{"compound": "amorphous Si0.9Zr0.1O2 on 4H-SiC", "method": "r²SCAN with hybrid band edges", "remark": "a learned potential made the glass; this method failed a lab check: barrier for electrons", "conduction band offset ΔEc (positive if lower in the semiconductor) [eV]": 2.698}
{"compound": "Cu/InGaAs2 (001) interface", "method": "r²SCAN with HSE06 band edges", "remark": "this method failed a lab check: a barrier's change between two contacts on one III–V crystal; this method failed a lab check: a barrier's change between two nitrides or other such compounds on Si or Ge", "Schottky barrier Φn [eV]": 0.06, "Schottky barrier Φp [eV]": 0.46}